Computed values

RbCaAs (P4/nmm, No. 129), T/K = 600
functional: r2SCAN+rVV10
median group velocity v_g of the heat carriers in the most thermally resistive direction: 1.4 km s⁻¹
median relaxation time of heat-carrying phonons along the lowest-κ direction: 4.9 ps

NiP4O11 (P-1, No. 2)
functional: r2SCAN+U and HSE06
high-frequency relative permittivity: 2.56
ε_ion: 2.53
n: 1.60
birefringence δ: 0.016
below-gap reflectance: 0.053
electronic polarizability α_e: 16.0 Å³ per formula unit